Simulation summary

At the hybrid DFT (HSE06) level, Ti_Al-H_i in AlN (aluminium nitride) (charge -1, spin 1/2, about Cs symmetry, nucleus: Al with 4 N at 1.86 to 1.90 Å, 3.13 Å from the atom with the most spin) shows a ²⁷Al quadrupolar coupling constant of -1.61 MHz, an asymmetry parameter of the electric-field-gradient (EFG) tensor of 0.50, a site spin magnetisation (Voronoi-cell integration) of 0.005 electrons, a spin-up minus spin-down s occupation in the atom's PAW sphere of 0.002 electrons, a N_p↑ − N_p↓ in the atom's PAW sphere of 0.001 electrons and a d contribution to the site's PAW-sphere spin magnetisation of 0.001 electrons.